[r²SCAN] Ga₅Rh₄Ni (space group P4/mmm, No. 123): ε′(633 nm) = 1.6, imaginary part of the dielectric function at 633 nm = 14
[r²SCAN] Ti2Ni3Sn2 (space group R3m): ε′(633 nm) = 9.2, imaginary part of the dielectric function at 633 nm = 16
[r²SCAN] CuRhTi₄ (space group P4/mmm, No. 123): ε′(633 nm) = 0.05, imaginary part of the dielectric function at 633 nm = 32
[r²SCAN] Cu₄PdCa (space group F4̄3m, No. 216): ε′(633 nm) = -7.3, imaginary part of the dielectric function at 633 nm = 14